Task: estimate the DFT (PBEsol) result for Ca$_4$SbCl$_5$ [Immm, #71] (remark: without LO-TO splitting).
Answer: highest-frequency Γ mode without LO–TO splitting 248 cm^-1

Task: estimate the HSE06 hybrid DFT result for Cs$_2$N$_3$I [P4/mbm, #127].
Answer: V/N 31 Å3/atom

Q: What does HSE06 hybrid DFT give for Ga$_2$NP [R3m, #160] (ε$_{biax}$ = +1.5% in the (0001) plane)?
A: The calculated band gap is 0.0 eV.

Task: estimate the DFT (PBEsol) result for Y$_2$RuCo$_3$ [R$\bar{3}$m, #166].
Answer: stiffness matrix element C13 115.0 GPa, stiffness matrix element C33 195.3 GPa, stiffness matrix element C44 43.81 GPa, maximum local spin moment 0.765 μ_B, Hill-averaged Poisson ratio 0.365 and v$_L$ (polycrystal) 4.850 km s⁻¹